Computed values

Ru2PtNi2Al5 (P4/mmm) | PBEsol | average volume per atom: 12.9 Å^3/atom
Cs2SnI6 (Fm-3m), (111) surface, 7.0 Å film | AM05 | EA: 4.85 eV
orthorhombic In4GaSbAs4 (Imm2, no. 44) | PBE (remark: doubtful: it includes the strain energy of another functional's geometry) | excess enthalpy over a mechanical mixture of Imm2 In4GaSb5 and Imm2 In4GaAs5: 1.948 meV per atom
monoclinic Nb2MoWS4Se4 (Pm, no. 6) | rev-vdW-DF2 | near-Fermi-level density of states (DOS, window half-width ≈ 0.4 eV): 0.511 states/eV per atom | excess enthalpy over a mechanical mixture of Pm NbWS2Se2 and Pm NbMoS2Se2: 4.601 meV per atom
tetragonal Cd5S2Se2Te (I-4m2, no. 119), (100) slab, 8.6 Å film | r2SCAN | ionization potential: 5.65 eV
monoclinic Zr4CN3 (C2/m, no. 12), (010) slab, 4.9 Å film | PBE | near-Fermi-level density of states (DOS, window half-width ≈ 0.2 eV): 0.433 states/eV per atom
orthorhombic HfTiN (Cmmm, no. 65), Zr incorporated on the Hf sublattice (ZrHf), 1 in 8 | WC (remark: doubtful: it includes the strain energy of another functional's geometry) | ΔE_sub: 0.03 eV
trigonal TiSn2S4Se2 (P3m1, no. 156), neutral native Ti interstitial (Ti_i), 36-atom cell | r2SCAN+D3(BJ) | maximum atomic displacement in the host lattice: 0.173 Å